(2×1)-reconstructed silicon (100) surface with one fluorine atom bonded to each dimer atom, one impact of a neutral 25 eV Cl atom, normal incidence, aimed 0.1 Å from the highest Si atom, on a line passing 0.59 Å from an F 1.5 Å above the top and 0.10 Å from an Si at the top, slab at 0 K by r2SCAN+rVV10 on r2SCAN geometries (remark: not checked against measurements; one trajectory, not a mean) → lasting energy change of the relaxed slab holding the Cl and whatever left it, at rest, relative to the untouched slab and the free projectile 1.32 eV
amorphous SiO$_{2}$ with fluorine, reconstructed, one impact of a neutral 50 eV Ar atom, perpendicular impact, aimed 0.81 Å laterally from a surface F at the very top and 1.47 Å from a Si atom 1.3 Å beneath the top, 0 K slab by r2SCAN (remark: not checked against measurements; a longer run might end differently; one trajectory, not a mean; a learned potential made the glass) → lasting energy change of the relaxed slab holding the Ar and whatever left it, at rest, relative to the untouched slab and the free projectile 2.98 eV
monolayer of MoS2, one impact of a neutral 5 eV F atom, incident along the normal, aimed at a point 0.1 Å from the highest Mo atom, on a line that passes 1.77 Å from S at the top and 1.80 Å from S at the top, slab at 0 K by r2SCAN+rVV10 on r2SCAN geometries (remark: not checked against measurements; one trajectory, not a mean) → lasting energy change of the relaxed slab holding the F and whatever left it, at rest, relative to the untouched slab and the free projectile -1.36 eV